{"formula": "rhombohedral CuZn₅", "sg": "R32, No. 155", "xc": "PBEsol", "frequency of the lowest Γ-point optical mode (negative values denote imaginary frequencies) [1/cm]": 100.9}
{"formula": "SrIrSi", "sg": "P4/nmm", "xc": "PBEsol", "frequency of the lowest Γ-point optical mode (negative values denote imaginary frequencies) [1/cm]": 102.8, "phonon-limited basal-plane resistivity at 300 K [μΩ·cm]": 33.63, "ρph(300 K) along c [μΩ·cm]": 20.13, "electron-phonon mass enhancement parameter λ": 0.324, "conduction-electron mean free path at 300 K [nm]": 7.781}
{"formula": "rhombohedral ScCuS₂", "sg": "R-3m, No. 166", "xc": "PBEsol", "frequency of the lowest Γ-point optical mode (negative values denote imaginary frequencies) [1/cm]": 73.22, "average ε∞": 7.754, "directionally averaged long-wavelength refractive index": 2.784}
{"formula": "tetragonal Sr₄AuGa", "sg": "P4/mmm, No. 123", "xc": "MACE-MPA-0 (machine-learned potential)", "frequency of the lowest Γ-point optical mode (negative values denote imaginary frequencies) [1/cm]": 28.41}
{"formula": "orthorhombic Ag₄Cd", "sg": "Immm, No. 71", "case": "at the lattice parameters of Ag₄Zn", "xc": "PET-MAD-S 1.6 (machine-learned potential)", "frequency of the lowest Γ-point optical mode (negative values denote imaginary frequencies) [1/cm]": 61.94}
{"formula": "SnPtGe", "sg": "F-43m", "xc": "SOGGA", "frequency of the lowest Γ-point optical mode (negative values denote imaginary frequencies) [1/cm]": 143.6}
{"formula": "rhombohedral Pb₂CdSnTe₄", "sg": "R3m, No. 160", "xc": "PBEsol", "frequency of the lowest Γ-point optical mode (negative values denote imaginary frequencies) [1/cm]": 43.24}
{"formula": "K3TaS4", "sg": "I-43m", "xc": "LDA", "frequency of the lowest Γ-point optical mode (negative values denote imaginary frequencies) [1/cm]": 63.83}
{"formula": "tetragonal LiZnPSe₄", "sg": "I-4, No. 82", "xc": "PBEsol", "frequency of the lowest Γ-point optical mode (negative values denote imaginary frequencies) [1/cm]": 46.83, "average ε∞": 6.319, "directionally averaged long-wavelength refractive index": 2.514}
{"formula": "tetragonal ScZr₃", "sg": "P4/mmm, No. 123", "case": "at the lattice parameters of YZr₃", "xc": "HSE06", "frequency of the lowest Γ-point optical mode (negative values denote imaginary frequencies) [1/cm]": 69.26}
{"formula": "rhombohedral KGeSb", "sg": "R3m, No. 160", "xc": "SG4", "frequency of the lowest Γ-point optical mode (negative values denote imaginary frequencies) [1/cm]": 83.79}
{"formula": "orthorhombic CdZnHg₂STe₃", "sg": "Amm2, No. 38", "case": "(001) in-plane biaxial strain of -2.4%, no out-of-plane cell relaxation", "xc": "r²SCAN", "frequency of the lowest Γ-point optical mode (negative values denote imaginary frequencies) [1/cm]": 14.65}
{"formula": "tetragonal Mg₂SiGeP₄", "sg": "I-4, No. 82", "xc": "SG4", "frequency of the lowest Γ-point optical mode (negative values denote imaginary frequencies) [1/cm]": 102.1}
{"formula": "rhombohedral SrThCl₆", "sg": "R-3, No. 148", "xc": "PET-MAD-S 1.6 (machine-learned potential)", "frequency of the lowest Γ-point optical mode (negative values denote imaginary frequencies) [1/cm]": 52.66}
{"formula": "orthorhombic Hf₂SnGeO₈", "sg": "Cmm2, No. 35", "xc": "r²SCAN", "frequency of the lowest Γ-point optical mode (negative values denote imaginary frequencies) [1/cm]": 92.56}
{"formula": "monoclinic Ag₂Ga₂SeSTe₂", "sg": "C2, No. 5", "case": "+1% isotropic strain within the (001) plane", "xc": "PBEsol", "frequency of the lowest Γ-point optical mode (negative values denote imaginary frequencies) [1/cm]": 28.73}
{"formula": "tetragonal LaAuGa₆", "sg": "P4/mmm, No. 123", "case": "+2% isotropic strain within the (100) plane", "xc": "PBEsol", "frequency of the lowest Γ-point optical mode (negative values denote imaginary frequencies) [1/cm]": 45.44}
{"formula": "orthorhombic InGaB₂Sb₄", "sg": "Amm2, No. 38", "xc": "BEEF-vdW", "frequency of the lowest Γ-point optical mode (negative values denote imaginary frequencies) [1/cm]": 27.35}
{"formula": "tetragonal LuSbSe", "sg": "I4/mmm, No. 139", "xc": "HSE06", "remark": "doubtful: differences from other cells or methods may come from unequal k-meshes, smearings or other settings", "frequency of the lowest Γ-point optical mode (negative values denote imaginary frequencies) [1/cm]": -90.52}
{"formula": "Ca3Al", "sg": "P-6m2", "xc": "MACE-MPA-0 (machine-learned potential)", "frequency of the lowest Γ-point optical mode (negative values denote imaginary frequencies) [1/cm]": 48.35}
{"formula": "tetragonal CsCo₂P₂", "sg": "I4/mmm, No. 139", "case": "uniaxial [001] strain of -1.6%", "xc": "PET-OMat-S (machine-learned potential)", "frequency of the lowest Γ-point optical mode (negative values denote imaginary frequencies) [1/cm]": 70.97}
{"formula": "2H-BaNiO₃", "case": "(0001) in-plane biaxial strain of +3%, no out-of-plane cell relaxation", "xc": "PBEsol", "frequency of the lowest Γ-point optical mode (negative values denote imaginary frequencies) [1/cm]": -42.48}
{"formula": "orthorhombic In₄BAs₅", "sg": "Imm2, No. 44", "xc": "PBEsol", "frequency of the lowest Γ-point optical mode (negative values denote imaginary frequencies) [1/cm]": 41.18}
{"formula": "TeS2", "sg": "C2", "case": "+6.75% shear strain between [001] and [010]", "xc": "r2SCAN+D3(BJ)", "remark": "doubtful: it relaxed to a cell whose proportions differ from the given one's by over 8%", "frequency of the lowest Γ-point optical mode (negative values denote imaginary frequencies) [1/cm]": 125.1}
{"formula": "Ta6Nb", "sg": "R-3", "xc": "PBEsol", "frequency of the lowest Γ-point optical mode (negative values denote imaginary frequencies) [1/cm]": 85.42}
{"formula": "Sn3ZnO4", "sg": "Amm2", "case": "-2% biaxial strain in the (001) plane", "xc": "MACE-MPA-0+D3(BJ) (machine-learned potential)", "frequency of the lowest Γ-point optical mode (negative values denote imaginary frequencies) [1/cm]": 50.13}
{"formula": "baddeleyite-type TiO2", "sg": "P21/c", "case": "+3% biaxial strain in the (001) plane", "xc": "PET-MAD-S 1.6 (machine-learned potential)", "remark": "doubtful", "frequency of the lowest Γ-point optical mode (negative values denote imaginary frequencies) [1/cm]": 87.80}
{"formula": "Ni3Zn", "sg": "P4/mmm", "xc": "MACE-MPA-0 (machine-learned potential)", "frequency of the lowest Γ-point optical mode (negative values denote imaginary frequencies) [1/cm]": 142.4}
{"formula": "monoclinic Ag₁₀InSn", "sg": "C2/m, No. 12", "case": "+3% isotropic strain within the (001) plane", "xc": "PBEsol", "frequency of the lowest Γ-point optical mode (negative values denote imaginary frequencies) [1/cm]": 32.42}
{"formula": "orthorhombic In₄BSb₅", "sg": "Imm2, No. 44", "xc": "PET-OMAD-S (machine-learned potential)", "frequency of the lowest Γ-point optical mode (negative values denote imaginary frequencies) [1/cm]": 31.21}
{"formula": "tetragonal YNi₂GeP", "sg": "I4mm, No. 107", "xc": "PET-OMat-S (machine-learned potential)", "frequency of the lowest Γ-point optical mode (negative values denote imaginary frequencies) [1/cm]": 94.94}
{"formula": "monoclinic Si₄GeSn₃", "sg": "Cm, No. 8", "xc": "PBEsol", "frequency of the lowest Γ-point optical mode (negative values denote imaginary frequencies) [1/cm]": 50.27}